Calculated properties

Mg-doped tetragonal (P42/nmc) Hf0.5Zr0.5O2 with Mg on 3.12% of cation sites and compensating vacancies on 1.56% of O sites, in-plane lattice fixed to the polar phase's (001) plane at -1% biaxial strain, most stable orientation of this phase, one Zr16Hf15MgO63 special quasirandom structure; r2SCAN+rVV10; mean Born effective charge of Mg: 2.30 e; mean Born effective charge of Hf: 5.26 e; mean Born effective charge of Zr: 5.39 e; mean Born effective charge of O: -2.66 e
amorphous phase of In-Ga-Zn-O with 5:1:6 cation stoichiometry, In atom (neighbours O at 2.07, 2.07, 2.08 and 2.15 Å; nearest metal In at 3.11 Å; 2.02 Å from the defect) at an O vacancy (charge +1; the missing O was bonded to 2 In and 2 Zn; nearest metals Zn at 2.0 Å, In at 2.0 Å, In at 2.1 Å, Zn at 2.2 Å and Zn at 3.1 Å); HSE06 on r2SCAN geometries (remark: not checked against measurements; a learned potential made the glass; it may ionize in a larger cell; this method's Ga and In couplings were 30 to 70% too small in two measured radicals; the isotropic part lacks core polarization; this form is never the stable one in HSE06); isotropic ¹¹⁵In hyperfine coupling: 315 MHz; principal ¹¹⁵In hyperfine value (smallest in size): 299 MHz; principal ¹¹⁵In hyperfine value (middle in size): 302 MHz; principal ¹¹⁵In hyperfine value (largest in size): 343 MHz
N on O's site in amorphous In-Ga oxide (In:Ga = 1:2), at an O site originally bonded to Ga at 1.88 Å, Ga at 1.94 Å, Ga at 2.03 Å, Ga at 2.07 Å; r2SCAN meta-GGA (remark: a learned potential made the glass; not checked against measurements, and a related check on crystals missed; a single hole may be bound too weakly; one site in one model); effective correlation energy U: -0.14 eV
Al(CH3CH(CH2)CH3)3I → Al(CH3CH(CH2)CH3)3 + I (all species adsorbed, Al3Ta(110), Al termination); rev-vdW-DF2 (remark: this method missed its lab check; only an estimate, as no saddle converged); activation barrier from the adsorbed reactant: 0.40 eV
isolated Ir atom on suspended defect-free single-layer 2H-MoS2, strained 2% biaxially in tension; r2SCAN+rVV10 (remark: not checked against measurements); barrier to pass through the sheet from where it lands: 2.01 eV
asymmetric 52.2° grain boundary (5 -11 3)/(-5 -9 7) (Σ31) in fcc Al; DFT (PBEsol) (remark: not checked against measurements; sensitive to the k-points); grain boundary energy: 0.5 J/m²
amorphous In-Ga-Zn oxide (In:Ga:Zn = 1:3:6), O atom (bonded to 1 Ga and 2 Zn at 1.79 to 1.97 Å) (the lower in coupling of 2 such), defect-free, quenched sample 2; HSE06 on r2SCAN geometries (remark: such values missed their lab check; a learned potential made the glass); quadrupole coupling C_Q of ¹⁷O: -5.26 MHz
titanium-doped R3m InGaZnO4 with a dopant concentration of 3.1×10²¹ cm⁻³ (25% of the indium sites), gallium and zinc occupying different crystal layers, neutral dopant superlattice, r2SCAN cell parameters of the undoped host, SOC excluded; r2SCAN meta-GGA (remark: not checked against measurements; dopant states pin the Fermi level, so the carrier count is an estimate); shift of the valence band edge on doping (aligned at the host's cores): 0.021 eV; spectral weight kept by the valence band edge: 98 %; share of the valence band edge on Ti: 0.1 %; spin splitting of the valence band edge (minority minus majority): 0.000 eV; shift of the conduction band edge on doping (aligned at the host's cores): 0.236 eV; spectral weight kept by the conduction band edge: 91 %
unsupported 5-cation-layer HfO2 (101) slab cleaved from the tetragonal P42/nmc phase, indexing cell 3.6 Å × 3.6 Å × 5.2 Å, H2O uptake of 2 per 45 Å² per side; r2SCAN+rVV10 (remark: not checked against measurements; it may have no barrier to the lower form; sensitive to the arrangement of H; only metastable); magnitude of the difference between its faces' vacuum levels: 0.01 eV; change in ionisation energy from the bare film (from the bulk band edge, mean of both faces): -0.30 eV
Cl-terminated Si(110), reaction H2(g) + Cl* → H* + HCl(g) (exchange with a surface group; the two bonds swap partners) at a surface Si atom, surface cell area 1.25 nm²; HSE06-D3(BJ)//r2SCAN+rVV10 (remark: not checked against measurements; includes the strain of a crowded layer); adsorption energy before reaction (negative if bound): -0.05 eV; reaction energy (from the separated reactants to the separated products): 0.32 eV; reaction energy (from the separated reactants to the adsorbed products, before desorption): 0.07 eV; desorption energy of the gaseous product: 0.24 eV
TS2 of the aqueous Ge(SiH3)(OH)2-SiH3 + F⁻ reaction (Ge–Si cleavage, cluster model of SiGe), 1 further explicit water, etchant at 1 mol/L, associative path; at this point: Ge-Si breaks; ωB97M-V/SMD//B3LYP-D4; Ge-Si Wiberg bond order (bond to the leaving group): 0.18; intrinsic atomic orbital charge on the central Ge: 1.31 e; intrinsic atomic orbital charge on the leaving Si: -0.24 e
ring-closed C(CH(CH3)2)CH2CH2CH(CH3)CH2CH2 adsorbed on ruthenium (10-15); rev-vdW-DF2; shortest bond from adsorbate C to surface Ru: 2.15 Å; shortest bond from adsorbate H to surface Ru: 1.77 Å; longest C-C bond length within the adsorbate: 1.53 Å; C-H bond length within the adsorbate: 1.27 Å
amorphous InGaZnO4 (cooled at 270 K/ps), In atom (bonded to 5 O; to 6 O without the defect; 3.61 Å from the defect) at interstitial H (charge -1; as a hydroxyl; nearest metals Zn at 2.4 Å, Ga at 2.4 Å, Ga at 2.5 Å, In at 2.7 Å and Zn at 2.7 Å); HSE06 on r2SCAN geometries (remark: such values missed their lab check, which had only other elements; a learned potential made the glass; the structure isn't a minimum in HSE06; it may ionize in a larger cell; metals trap two of the electrons, and in HSE06 such forms are almost never as stable as charge +1; the sign means little, as η is near 1); quadrupole coupling C_Q of ¹¹⁵In: 259 MHz
reaction SiH2F2* → SiHF2* + H* on Ru/Si-terminated CsCl-type RuSi(110); harmonic transition-state theory on RPBE//rev-vdW-DF2 (remark: it probably has a faster way to split); log10 of the forward rate constant in s⁻¹ (200 °C): 9.7; log10 of the forward rate constant in s⁻¹ (300 °C): 10.4; log10 of the forward rate constant in s⁻¹ (400 °C): 10.9; log10 of the backward rate constant in s⁻¹ (300 °C, per site at unit coverages): 10.1; log10 of the reaction probability per collision from the gas (300 °C): 0.0
Ca+Zr co-substituted AlN in the zinc blende structure (cation site fractions: Ca 12.5%, Zr 12.5%), zero pressure, one Al36Ca6Zr6N48 SQS; r2SCAN meta-GGA (remark: not checked against measurements); energy relative to the wurtzite phase: 77.5 meV per formula unit
POCl3 adsorbed on the hydroxylated (0001) surface of α-Al2O3, with 15.3 bridging OH groups per nm², molecular adsorption, coverage 0.73 nm⁻²; rev-vdW-DF2//r2SCAN+rVV10 (remark: not checked against measurements); adsorption energy (negative if bound): -0.49 eV
TiLa3Sb5 in P63/mcm, #193, at the r2SCAN equilibrium geometry; r2SCAN + spin-orbit coupling (remark: without dispersion, so weakly bound layers or chains may lie too far apart); mean Fermi velocity: 6.35 ×10⁵ m/s
clean TiN(100), reaction [C5H7O2]* + MoF6 → F* + [C5H7O2]MoF5* at a full inhibitor layer of acetylacetone (enol) (bound by Hacac → C5H7O2* + ½ H2; 3.4 per nm²), 1.78 nm² surface unit cell; r2SCAN+rVV10 (remark: not checked against measurements; from a constrained structure, not a true saddle; its electronic state is in doubt); transition-state energy (relative to the separated reactants): 0.64 eV
CH3NCH2 on Si-terminated C54-TiSi2(111); detailed balance with unit sticking on r2SCAN+rVV10//rev-vdW-DF2 (remark: the same calculation in rev-vdW-DF2 missed its lab check on binding energies); log10 of the desorption rate constant in s⁻¹ (200 °C): -1.4; log10 of the desorption rate constant in s⁻¹ (300 °C): 1.9; log10 of the desorption rate constant in s⁻¹ (400 °C): 4.3
CH2C(CH)N(a) → CHC(CH)N(a) + H(a) on the Mo(111) facet; harmonic transition-state theory on optB88-vdW//rev-vdW-DF2 (remark: the same calculation in rev-vdW-DF2 missed its lab check on barriers); log10 of the forward rate constant in s⁻¹ (200 °C): 4.4; log10 of the forward rate constant in s⁻¹ (300 °C): 5.9; log10 of the forward rate constant in s⁻¹ (400 °C): 7.0; log10 of the backward rate constant in s⁻¹ (300 °C, per site at unit coverages): 3.4
the first intermediate in the aqueous cleavage of the Si-N bond of Si(NH2)2(OH)-NHSiH3 (a cluster model of silicon nitride) by water (helped by NH3), 3 further explicit waters, etchant at 1 mol/L, associative path; at this point: adduct; ωB97M-V/SMD//B3LYP-D4; Si-N Wiberg bond order (bond to the leaving group): 0.72; intrinsic atomic orbital charge on the central Si: 1.74 e; intrinsic atomic orbital charge on the leaving N: -1.18 e
nickel monoaluminide in Pm-3m, #221, vacancy-mediated migration of Na, substituting for Ni, as a complex with a vacant Ni site; PBEsol on r2SCAN geometries (remark: not checked against measurements); solute-vacancy binding energy (positive if they attract): 0.10 eV
gaseous InH2Br⁻, doublet, anion of: bromodihydridoindium; ωB97X-D3(BJ); zero-point energy: 0.302 eV
antiparallel bilayer of GaSe-type AlTe on InSe in AbbA BaaB stacking, stacking listed bottom to top, anions in uppercase, layers strained to a common in-plane lattice constant; HSE06 on r2SCAN+rVV10 geometries (remark: not checked against measurements); calculated band gap: 1.67 eV